DFT results

r²SCAN+rVV10 run on bare (110)-oriented In0.5Ga0.5As substrate, etch step *AsH + HBr(g) → Br (on 1 In) + *AsH-H (HBr splitting its H-Br bond; once the site has reacted with 1 HBr), computational cell spanning 1.46 nm² in the surface plane (remark: the alloy is an ordered stand-in) finished: length of the new As-H bond in the product = 1.50 Å